Task: estimate the PBEsol result for a neutral B vacancy in RuB2 [Pmmn] (24-atom cell, Ru-rich).
Answer: formation enthalpy 0.8 eV